a rearranged form of bare β-Ga2O3(010), after replacing 7.3 O per nm² by S, 1.37 nm² cell / RPBE//r2SCAN+rVV10 (remark: a rebuilt layer, which a real surface needn't reach) / shift of the vacuum level from the unmodified surface (against the potential deep in the slab): -0.58 eV
Ru(cyclo[C(CH2CH3)CCHCHCH])(dmpd) adsorbed on Ru(10-15), dmpd: 2,4-dimethylpentadienyl / rev-vdW-DF2 / net Bader charge on the adsorbate: -0.80 e / work function change on adsorption (one adsorbate per 1.69 nm²): -0.82 eV / highest harmonic wavenumber of the adsorbate: 3077 cm-1